| Formula | System | Method | r(Ge–O_carboxyl) [Å] | Shortest bond distance r(Ge–OH) [Å] | Maximum Ge–OH bond distance [Å] |
|---|---|---|---|---|---|
| [Ge(C₃H₂O₄)(OH)₄]2− in water | trigonal bipyramidal, singlet, ligand bound by 1 carboxyl O; ligand, in any protonation state: malonate | B3LYP-D4/C-PCM with no outer waters | 2.149 | 1.790 | 1.837 |